gas-phase dissociation FeCpH(CO)2 → FeCp(CO)2 + H by B2GP-PLYP-D3(BJ)//ωB97X-D3(BJ) (remark: not checked against measurements; spin-contaminated) => bond dissociation energy at 0 K 3.05 eV
initially pristine α-quartz SiO2(0001) siloxane surface in which 7.0 oxygen atoms per nm² have each been exchanged for 2 F, reaction O(surface) + 2 HF(g) → 2 F(surface) + H2O(g), periodic surface cell, 1.44 nm² in area by HSE06//r²SCAN+rVV10 (remark: not checked against measurements; a rebuilt layer, which a real surface needn't reach) => ΔE_r averaged over coverage from 0 to this value -1.23 eV, ΔE_r averaged over the coverage interval starting at 4.9 nm⁻² and ending at this coverage -0.67 eV
the aqueous conversion of [Ta(H3SiO4)2(OH)3(H2O)] (distorted octahedral, singlet, ligand bound by 2 O, protonated at O ×6) to [Ta(H3SiO4)2(OH)3] (trigonal bipyramidal, singlet, ligand bound by 2 O, protonated at O ×6), balanced by liquid water; ligand, in any protonation state: silicate by ωB97M-V/SMD//B3LYP-D4 with no outer waters (remark: not checked against measurements) => standard Gibbs energy change (ΔG°, 25 °C) 22.9 kJ mol⁻¹
gas-phase reaction [GeMe2]2 → 2 GeMe2 by CCSD(T)//PBE0-D3(BJ) (remark: not checked against measurements; a structure keeps a stray imaginary mode) => enthalpy of dissociation at 298 K 161.1 kJ mol⁻¹
Re(0001) at a terrace loading of 1.0 Br/nm², etch step *Re + *Br → ReBr(g) (the Re is an adatom, and takes Br from the terrace), periodic surface cell, 1.05 nm² in area by rev-vdW-DF2//r²SCAN+rVV10 (remark: not checked against measurements) => reaction energy with the products still adsorbed 0.35 eV, ΔE_r to the lowest-energy adsorbed product found -0.07 eV
inward hopping of H at the Pd (111) facet, 1.7 H/nm², most stable site at depth ≤ 2.15 Å → most stable site at 2.15–4.3 Å depth by RPBE on rescaled rev-vdW-DF2 geometries => overall activation energy (no ZPE) 0.28 eV
diamond-cubic Ge [Fd-3m], interstitial Ge, net spin 0 μB at charge +2 and 1 μB at charge +1 by HISS (remark: one charge is never the lowest (negative U); one vibration describes it poorly; from an extrapolated curve; such barriers missed their lab check, and real ones can be far lower) => classical electron-capture energy barrier from the crossing of the configuration-coordinate curves, initial charge +2 0.14 eV, Marcus activation energy for electron capture by the defect in charge state +2 0.11 eV, activation barrier for capture of a hole at charge +1, Marcus model 0.00 eV
one excess H2O in molecular or dissociated (2 OH) form in a-InGaZnO (In/Ga/Zn = 4/2/3), at a site beside a void where it rests at charge 0 as two hydroxyls, with O bonded to In at 2.19 Å, In at 2.19 Å, Ga at 2.29 Å, and O bonded to In at 2.13 Å, In at 2.16 Å by r²SCAN (remark: a learned potential made the glass; not checked against measurements, and a related check on crystals missed; one site in one model) => energy of two hydroxyls relative to the intact molecule -0.25 eV
amorphous In-Zn oxide (In:Zn = 1:3), O atom (bonded to 1 In and 3 Zn; 2.68 Å from the defect) at interstitial H (charge -1; as H on metal; nearest metals Zn at 1.6 Å, Zn at 1.7 Å, Zn at 2.6 Å, Zn at 2.6 Å and Zn at 2.8 Å) by LAK on r²SCAN geometries (remark: such values missed their lab check; a learned potential made the glass; usually not the lowest form at this charge; includes a lasting rearrangement of the glass) => nuclear quadrupole coupling constant C_Q of ¹⁷O 2.44 MHz
amorphous TiO2 with 4.1 OH per nm², H2O adsorbed on a full inhibitor layer of acetylacetone (enol) (bound by Hacac + OH* → C5H7O2* + H2O; 2.0 per nm²), 1.46 nm² cell by r²SCAN+rVV10 (remark: one patch of a glass that a learned potential made) => closest approach of the molecule's O to any surface H atom 1.68 angstrom, closest approach of the molecule's H to any surface O atom 1.81 angstrom, net Bader charge on the adsorbed molecule 0.02 e
hydroxylated MgO(111), with 13.1 bridging OH per nm², etch step *Mg + *OH + HBr(g) → *Mg-Br + H2O(g) (HBr turning OH into H2O), simulation box with 0.91 nm² in-plane area by RPBE//r²SCAN+rVV10 (remark: not checked against measurements) => energy of reaction for infinitely separated reactants and products -0.29 eV
hydroxylated α-Al2O3(0001) termination with 15.3 μ-OH/nm², surface O atom (bonded to 2 Al, and to Al of the adsorbate; accepting an H bond from O; level with the adsorbate-free surface's top heavy atom; one of 2 alike) beside the adsorbed product of the step (O)2AlMe* + H2O → (O)2Al(OH)* + CH4 (earlier: AlMe3 monomer binds at O-H and loses Me as CH4, then the grafted group loses Me as CH4 to another O-H), surface coverage 0.73 nm⁻² by r²SCAN+rVV10 (remark: the product may have lower forms) => shortest O–Al bond 1.77 angstrom, length of the longest oxygen–aluminum bond 1.95 angstrom, O(surface)-Al(adsorbate) bond distance 1.74 angstrom, H-bond distance as acceptor, measured to the H on the donor O 2.22 angstrom